1. In3Al2P4Sb in Imm2, uniaxial ε_[100] = +1.6%, ε_⊥ = 0: HSE06 computed energy gap 1.23 eV
2. HgGa4P4Se in R3m, +1.5% (0001) biaxial strain: DD-r2SCANH+SOC computed lowest direct band-gap energy E_dir 1.570 eV
3. NaICl2 in P6_3/mmc: r2SCAN (remark: without LO-TO splitting) highest phonon wavenumber at q = 0 (without LO–TO splitting) 288 1/cm
4. GaAl3Sb2As2 in Pmm2: r2SCAN+D4 computed energy gap 0.93 eV